DFT results

| Compound | System | Theory | Remark | Intrinsic Ec from the steepest slope of the path (forward) [MV/cm] | Intrinsic coercive field for backward switching, from the steepest slope of the energy path [MV/cm] |
|---|---|---|---|---|---|
| polar orthorhombic (Pca21) Hf0.5Zr0.5O2 with Ca on 3.12% of the cation sites and compensating vacancies on 1.56% of the O sites | (001) film at +1% biaxial strain, one quasi-random Zr16Hf15CaO63 cell, uniform polarization reversal through the tetragonal structure | r2SCAN+rVV10 | this method missed its lab check; the tetragonal structure is no minimum here, so the path may pass by others; real films switch at far lower fields | 10.7 | 8.8 |
| wurtzite AlN with Lu on 16.7% of the cation sites | (0001) film at -1% biaxial strain, one quasi-random Al40Lu8N48 cell, uniform polarization reversal through the layered hexagonal structure | r2SCAN+rVV10 | this method missed its lab check; real films switch at far lower fields | 37.1 | 36.9 |
| Zr-substituted wurtzite GaN (cation-site fraction 18.8%) with compensating cation vacancies (cation-site fraction 6.25%) | zero external stress, single Ga₃₆Zr₉N₄₈ SQS cell, concerted ferroelectric switching via layered hexagonal geometry | DFT (PBEsol) | the same calculation in r2SCAN+rVV10 missed its lab check; includes an atom's hop to another site; real films switch at far lower fields | 39.0 | 25.4 |
| wurtzite-phase ZnO | (0001) film, 0% biaxial strain, homogeneous polarization switching via the h-BN-like structure | DFT (PBEsol) | the same calculation in r2SCAN+rVV10 missed its lab check; real films switch at far lower fields | 28.2 | 28.2 |
| HfO₂ (Pca2₁) doped with Ti at 6.25% of the cation sublattice | -1% biaxially strained (001) film, disorder represented by a single Hf₃₀Ti₂O₆₄ SQS, concerted polarization flip via Pbcm as the oxygens pass between cations from one side of their plane to the other | DFT-LDA | the same calculation in r2SCAN+rVV10 missed its lab check; real films switch at far lower fields | 20.0 | 19.6 |
| Mo-substituted orthorhombic Pca2_1 HfO₂ (Mo on 6.25% of cation sites) compensated by vacancies on 3.12% of cation sites | 0 GPa, one Hf₂₉Mo₂O₆₄ quasirandom supercell, spatially uniform +P to −P switching, tetragonal pathway | r2SCAN+rVV10 | this method missed its lab check; the tetragonal structure is distorted; real films switch at far lower fields | 19.0 | 12.4 |
| Hf₀.₅Zr₀.₅O₂ (Pca2₁) doped with Si at 6.25% of the cation sublattice | (111) film, -2% biaxial strain, Hf₁₅Zr₁₅Si₂O₆₄ SQS cell, homogeneous polarization switching via the tetragonal phase | DFT (PBEsol) | the same calculation in r2SCAN+rVV10 missed its lab check; the tetragonal structure is distorted; real films switch at far lower fields | 16.6 | 10.6 |
| noncentrosymmetric orthorhombic Pca2₁ polymorph of HfO₂ | (001) film, ε_biax = 0%, homogeneous ferroelectric switching, oxygen-crossing path, Pbcm intermediate structure | DFT (PBEsol) | the same calculation in r2SCAN+rVV10 missed its lab check; real films switch at far lower fields | 18.1 | 18.1 |
| polar Pca2₁ HfO₂ containing Pb on 6.25% of cation sites together with compensating O-site vacancies on 3.12% of O sites | zero stress, single Hf₃₀Pb₂O₆₂ SQS, homogeneous polarization switching via Pbcm, O ions crossing the cation planes | r2SCAN meta-GGA | the same calculation in r2SCAN+rVV10 missed its lab check; real films switch at far lower fields | 18.0 | 18.1 |
| polar Pca2₁ HfO₂ containing Ca on 3.12% of cation sites together with compensating O-site vacancies on 1.56% of O sites | -1% biaxially strained (001) film, disorder represented by a single Hf₃₁CaO₆₃ SQS, concerted polarization flip via Pbcm as the oxygens pass between cations from one side of their plane to the other | r2SCAN meta-GGA | the same calculation in r2SCAN+rVV10 missed its lab check; real films switch at far lower fields | 21.3 | 20.6 |
| La,Ti-codoped polar orthorhombic (Pca2_1) ZrO₂ with La on 6.25% and Ti on 3.12% of the cation sites and compensating vacancies on 1.56% of the O sites | 0 GPa, one Zr₂₉La₂TiO₆₃ quasirandom supercell, spatially uniform +P to −P switching, tetragonal pathway | r2SCAN meta-GGA | the same calculation in r2SCAN+rVV10 missed its lab check; real films switch at far lower fields | 8.4 | 6.4 |
| polar Pca2₁ Hf₀.₅Zr₀.₅O₂ containing Al on 6.25% of cation sites together with compensating O-site vacancies on 1.56% of O sites | (001) film, -1% biaxial strain, Hf₁₅Zr₁₅Al₂O₆₃ SQS cell, homogeneous polarization switching via the tetragonal phase | DFT (PBEsol) | the same calculation in r2SCAN+rVV10 missed its lab check; the tetragonal structure is distorted; real films switch at far lower fields | 8.1 | 6.2 |